Simulation summary

Formula & Space group & System & Functional & Remark & ΔE$_{sub}$ [eV] \\
\hline
Hg$_{2}$CdS$_{2}$Se & No. 5 & Cl dopant on a Se site (ClSe), 1 in 4 & r2SCAN+D3(BJ)-ATM & - & 0.30 \\
stannite ZnCu$_{2}$GeS$_{4}$ & No. 121 & Ga dopant on a Ge site (GaGe), 1 in 5 & HSE06 hybrid DFT & doubtful: it includes the strain energy of another functional's geometry & -0.27 \\
Mo$_{3}$TiC$_{2}$N$_{2}$ & No. 156 & B dopant on a C site (BC) (next to 3 Mo and 3 Ti), 1 in 8 & PET-OMat-S (machine-learned potential) & - & 0.87 \\
Hf3Au2Al & Fd-3m & Cu substituting for Au, 1 in 8 & HSE06 hybrid DFT & doubtful: it includes the strain energy of another functional's geometry & 0.58 \\
HfLi$_{2}$Cl$_{6}$ & - & S dopant on a Cl site (SCl) in a sheet, 1 in 24 & GGA-PBEsol & - & 3.13 \\
LaTaN2O & Pmc21 & Lu substituting for La (8-fold site), 1 in 8 & rMS-RPBEl & doubtful: it includes the strain energy of another functional's geometry & 0.66 \\
RhIr$_{3}$Sr$_{2}$ & No. 166 & Na dopant on a Sr site (NaSr), 1 in 8 & HSE06 hybrid DFT & - & 1.09 \\
V$_{2}$TaHfGe$_{2}$ & No. 99 & Zr dopant on a Hf site (Zr$_{Hf}$), 1 in 4 & DFT-LDA & doubtful: it includes the strain energy of another functional's geometry & -0.11 \\
La2IrPt3Ga4 & C222 & Zn substituting for Ga (site 2 of 3), 1 in 12 & GGA-PBEsol & - & 0.53 \\
wolframite-type TaScO$_{4}$ & No. 13 & Ag dopant on a Sc site (AgSc), 1 in 4 & vdW-DF-C09 & doubtful: it includes the strain energy of another functional's geometry & 10.81 \\
Al$_{11}$Co & No. 164 & Ni dopant on a Co site (NiCo), 1 in 4 & HSE06 hybrid DFT & doubtful & 0.28 \\
CuPtBa & No. 187 & Ni dopant on a Pt site (NiPt), 1 in 8 & GGA-PBEsol & - & 1.50 \\
ScZr3O & Pm-3m & Bi substituting for Sc, 1 in 8 & r2SCAN+SOC & doubtful & 0.21 \\
Ru$_{2}$La$_{2}$GeSi & No. 99 & Pb dopant on a Si site (PbSi), 1 in 4 & GGA-PBEsol & - & 1.77 \\
Ga$_{2}$In$_{2}$PAs$_{3}$ & No. 5 & Ge dopant on an As site (GeAs) (site 1 of 2), 1 in 12 & HSE06 hybrid DFT & - & 1.75 \\
Ag$_{2}$Au$_{10}$La & No. 2 & Cd dopant on an Au site (CdAu) (site 5 of 6), 1 in 20 & GGA-PBEsol & - & -0.34 \\
NbLaPO & No. 129 & N dopant on an O site (NO), 1 in 8 & GGA-PBEsol & - & 4.49 \\
PtZnCaGe$_{2}$ & No. 119 & Sc dopant on a Ca site (ScCa), 1 in 5 & r2SCAN meta-GGA & - & 0.33 \\
hexagonal close-packed Al & - & substitutional Hg (HgAl), 1 in 48 & r2SCAN+SOC & doubtful: it includes the strain energy of another functional's geometry & 0.78 \\
Rh$_{5}$VSc$_{2}$B$_{2}$ & No. 127 & Nb dopant on a vanadium site (Nb$_{V}$), 1 in 4 & r2SCAN meta-GGA & - & -0.03 \\
Nb$_{3}$Si$_{2}$ & No. 127 & Bi dopant on a Si site (BiSi), 1 in 12 & rev-vdW-DF2 & doubtful: it includes the strain energy of another functional's geometry & 4.10 \\
Zn$_{2}$Hg$_{3}$Cd$_{2}$Te$_{7}$ & No. 1 & Ga dopant on a Hg site (GaHg) (site 3 of 3), 1 in 6 & GGA-PBEsol & doubtful & 0.26 \\
Pb$_{6}$S$_{5}$Se & No. 164 & Te dopant on a S site (TeS) (site 2 of 3), 1 in 15 & GGA-PBEsol & - & 0.67 \\
Al$_{3}$Ga$_{5}$PAs$_{7}$ & No. 1 & Se dopant on an As site (SeAs) (site 6 of 7), 1 in 14 & GGA-PBEsol & doubtful & 0.31 \\
In2Al4As3Sb3 & P1 & P substituting for As (next to 3 Al and 1 In), 1 in 6 & SevenNet-0 (machine-learned potential) & - & 0.02 \\
CrCsSe$_{2}$ & No. 166 & Sb dopant on a Se site (SbSe), 1 in 14 & GGA-PBEsol & - & 2.20 \\
ScYN$_{2}$ & No. 25 & C dopant on a N site (CN) (site 6 of 8), 1 in 16 & MACE-MPA-0+D3(BJ) (machine-learned potential) & - & 3.77 \\
ZrHf$_{5}$C$_{4}$N$_{2}$ & No. 156 & Cl dopant on a C site (ClC) (site 1 of 4), 1 in 16 & TM & doubtful: it includes the strain energy of another functional's geometry & 3.01 \\
RuZrP & No. 157 & As dopant on a P site (AsP) (next to 3 Ru and 6 Zr), 1 in 9 & r2SCAN meta-GGA & - & 0.72 \\
HfNbTe4 & P-3m1 & Al substituting for Nb, 1 in 4 & rMS-RPBEl & doubtful: it includes the strain energy of another functional's geometry & 0.72 \\
Al$_{2}$NiIr$_{2}$MnZr$_{2}$ & No. 115 & Mo dopant on a Zr site (MoZr), 1 in 8 & r2SCAN meta-GGA & - & 1.36 \\
Al$_{6}$Rh$_{2}$CoRu$_{3}$ & No. 65 & Ir dopant on a Co site (IrCo), 1 in 4 & HSE06 hybrid DFT & - & -1.72 \\